Computed values

formula, space group, case, theory, remark, specific surface energy [J m-2]
B2 FeTi(110), -, 4.1 Å slab, MACE-MPA-0 (machine-learned potential), -, 2.3
Zn₂STe(112̄0), P3m1, 8.1 Å slab, PET-OMAD-S (machine-learned potential), -, 0.2
SnCu₂Ag(100), Pmn2₁, 6.7 Å slab, r²SCAN, doubtful: it includes the strain energy of another functional's geometry, 0.8
Si₂CGe(112̄0), P3m1, 6.9 Å slab, GGA-PBEsol, doubtful: it includes the strain energy of another functional's geometry, 0.5